Calculated properties

We ran r²SCAN on Bi$_2$O$_6$PbSn in R3 and found that its calculated band gap is 2.5 eV. We ran r²SCAN on LaTeCl in P4/nmm (-3.6% uniaxial strain along [110], other dimensions held) and found that its calculated band gap is 0.9 eV. We ran r²SCAN on N$_3$TaW$_2$ in P$\bar{3}$m1 and found that its calculated band gap is 0.0 eV. We ran DFT-LDA on Ge2SeTe in P21/m (+3.6% shear strain between [010] and [100]) and found that its calculated band gap is 0.2 eV. When O$_6$SnSr$_2$Ti in P4/mmm is calculated with rSCAN, the calculated band gap is 2.3 eV. We ran GW (G₀W₀@PBEsol) on ordered Na$_{0.5}$Li$_{0.5}$AlO$_2$ in C2/m (remark: doubtful: the step to a band edge, which was taken from another method's bands, may not hold here) and found that its calculated band gap is 8.4 eV. When Co8Ge5Si3 in R3 (at 9 GPa) is calculated with revPBE, the calculated band gap is 0.0 eV. When h-BN in P63/mmc (+0.5% uniaxial strain along [1-100]) is calculated with DFT-LDA, the calculated band gap is 3.1 eV. Experiment gives unstrained BN (hexagonal, P63/mmc) a band gap of 5.8 eV (direct).